DFT results

Q: What does diffusion Monte Carlo on cohesion (with LDA's fixed nodes, against r²SCAN+rVV10) give for Sr2OTe in P4/nmm?
A: The DMC correction to the cohesive energy is -0.27 eV per atom.

Task: estimate the diffusion Monte Carlo on cohesion (with LDA's fixed nodes, against r²SCAN) result for MgB9N in No. 166.
Answer: DMC correction to the cohesive energy -0.18 eV per atom

Task: estimate the diffusion Monte Carlo on cohesion (with LDA's fixed nodes, against r²SCAN+rVV10) result for elemental silicon.
Answer: DMC correction to the cohesive energy -0.18 eV per atom

Task: estimate the diffusion Monte Carlo on cohesion (with LDA's fixed nodes, against r²SCAN+rVV10) result for Ba3As2P in No. 189.
Answer: DMC correction to the cohesive energy -0.30 eV per atom

Task: estimate the diffusion Monte Carlo on cohesion (with LDA's fixed nodes, against r²SCAN) result for Rb2KScF6 in I4/m.
Answer: DMC correction to the cohesive energy 0.06 eV per atom

Task: estimate the diffusion Monte Carlo on cohesion (with LDA's fixed nodes, against r²SCAN) result for dolomite calcium magnesium dicarbonate.
Answer: DMC correction to the cohesive energy -0.07 eV per atom

Q: What does diffusion Monte Carlo on cohesion (with LDA's fixed nodes, against r²SCAN+rVV10) give for beta-white elemental phosphorus?
A: The DMC correction to the cohesive energy is -0.18 eV per atom.

Q: What does diffusion Monte Carlo on cohesion (with LDA's fixed nodes, against r²SCAN) give for stillwellite-type BaBAsO5?
A: The DMC correction to the cohesive energy is 0.00 eV per atom.

Task: estimate the diffusion Monte Carlo on cohesion (with LDA's fixed nodes, against r²SCAN) result for Sc4C3 in I-43d.
Answer: DMC correction to the cohesive energy -0.21 eV per atom

Task: estimate the diffusion Monte Carlo on cohesion (with LDA's fixed nodes, against r²SCAN) result for Ba2SiTe4 in P21/m.
Answer: DMC correction to the cohesive energy 0.01 eV per atom

Task: estimate the diffusion Monte Carlo on cohesion (with LDA's fixed nodes, against r²SCAN) result for Y2BaSi2O7F2 in No. 2.
Answer: DMC correction to the cohesive energy 0.01 eV per atom

Q: What does diffusion Monte Carlo on cohesion (with LDA's fixed nodes, against r²SCAN+rVV10) give for Si3As4 in P-43m?
A: The DMC correction to the cohesive energy is -0.20 eV per atom.